Relaxed structures from a DFT study of the gas-phase reaction Hf(CH3O)(MeCp)2(CH3) + SiH3OSiOSiH3 → Hf(Si(CH3)(OSiH3)2)(CH3O)(MeCp)2; second reactant: a molecular model of a twofold Si, surface modeled: silica

They can include metastable forms and fragments. Learned potentials proposed many of the starting structures.

A free molecule (14 C, 26 H, 1 Hf, 3 O and 3 Si atoms, singlet), relaxed in ωB97X-D3(BJ):
47
pbc="F F F"
Hf -0.38 -0.754 -0.248
C -1.748 -1.537 -3.391
H -2.472 -2.199 -2.893
H -1.608 -1.904 -4.421
H -2.184 -0.53 -3.44
C -0.437 -1.514 -2.658
C 0.107 -2.564 -1.865
H -0.348 -3.544 -1.716
C 1.381 -2.145 -1.383
H 2.057 -2.732 -0.764
C 1.598 -0.823 -1.818
H 2.479 -0.216 -1.612
C 0.469 -0.435 -2.603
H 0.319 0.54 -3.067
C 2.231 -1.83 1.928
H 2.555 -1.727 2.975
H 2.752 -1.057 1.344
H 2.556 -2.819 1.574
C 0.736 -1.686 1.827
C -0.019 -0.543 2.222
H 0.388 0.363 2.668
C -1.394 -0.826 2.027
H -2.217 -0.14 2.223
C -1.502 -2.126 1.479
H -2.425 -2.635 1.201
C -0.186 -2.657 1.369
H 0.074 -3.648 0.996
C -3.41 0.401 -0.59
H -4.022 -0.115 -1.353
H -3.787 0.109 0.408
H -3.568 1.488 -0.707
O -2.063 0.083 -0.744
C 1.196 2.696 -1.334
H 0.25 2.916 -1.855
H 1.888 2.243 -2.06
H 1.633 3.652 -0.999
Si 0.896 1.58 0.149
O 0.065 2.565 1.232
Si -1.436 3.196 1.265
H -1.419 4.449 2.063
H -2.4 2.255 1.897
H -1.927 3.503 -0.106
O 2.39 1.407 0.879
Si 3.061 2.151 2.169
H 3.107 3.627 1.999
H 2.314 1.839 3.418
H 4.45 1.641 2.317
